NaScSTe (R3m, No. 160)
functional: PET-OMAD-S (machine-learned potential)
stiffness matrix element C44: 22.64 GPa
Hill-averaged Poisson ratio: 0.245
polycrystalline longitudinal sound velocity: 4.414 km s⁻¹
transverse acoustic velocity vT in polycrystalline form: 2.566 km s⁻¹
Debye characteristic temperature from elastic data: 295.9 K

ZrSiC2 (P63mc, No. 186), point defect Bi(Zr), substitution level 1/8
functional: GGA-PBE
lattice parameter a: 3.362 Å
unit-cell parameter c: 11.17 Å
mean distance between the dopant and its 4 nearest neighbours: 2.273 Å
ΔV_atom/V_atom: 1.251 %

PbHg2Zn3Se6 (Cm, No. 8), point defect Tl(Hg) (4-fold site), substitution level 1/6
functional: GGA-PBEsol
calculated widest band gap in the vicinity of the Fermi level: 0.477 eV
calculated HOMO-LUMO gap: 0.000 eV

osmium diselenide, slab model of the (001) surface, ~9 Å thick, outermost Se replaced by S
functional: GGA-PBE
ionization potential (IP): 4.9 eV

Ga3PAsSb (P3m1, No. 156), point defect Sn(Sb), substitution level 1/4
functional: LDA
remark: doubtful: it includes the strain energy of another functional's geometry
substitution energy E_sub: 0.5 eV

niggliite (PtSn), (10-10) slab, 7.1 Å thick film
functional: optB88-vdW
density of states within about 0.2 eV of the Fermi energy: 0.508 states/eV per atom

HfSn2 (P6222, No. 180), (0001) slab, 5.1 Å thick film
functional: PET-OMAD-S (machine-learned potential)
surface energy σ: 1.2 J/m2

SnBeS2 (Cm, No. 8), 2D sheet, number of layers: 2
functional: r²SCAN+D3(BJ)
remark: doubtful
conduction band minimum below the vacuum level: 4.4 eV